Computed values

Within r²SCAN+rVV10, the reaction C4H9S* + H* → BuSH at a full inhibitor layer of butanethiol (bound by BuSH + OH* → C4H9S* + H2O; 5.2 per nm²) on amorphous InGaZnO₄ surface bearing 6.9 OH groups per nm² (1.16 nm² surface unit cell) (remark: one patch of a glass that a learned potential made; the slab has a lower form) is found to have a Bader net atomic charge of the reacting In at the saddle point of 1.79 e, a Bader net atomic charge of the reacting O at the saddle point of -1.23 e, a Bader net atomic charge of the reacting H at the saddle point of 0.32 e and a Bader net atomic charge of the reacting S at the saddle point of -0.33 e.

The ligand transfer F* + SiCl2(CH3)2 → Cl* + SiFCl(CH3)2, which hands Cl to a top In atom (originally bonded to 3 O and 3 F) on fluorinated (111) surface of cubic bixbyite In₂O₃, 3.4 F atoms/nm² (surface unit cell of 1.78 nm²) was studied in r²SCAN+rVV10, where its QTAIM charge of the reacting In atom in the transition state equals 2.01 e, its QTAIM charge of the reacting F atom in the transition state equals -0.85 e, its QTAIM charge of the reacting Si atom in the transition state equals 2.95 e and its QTAIM charge of the reacting Cl atom in the transition state equals -0.69 e.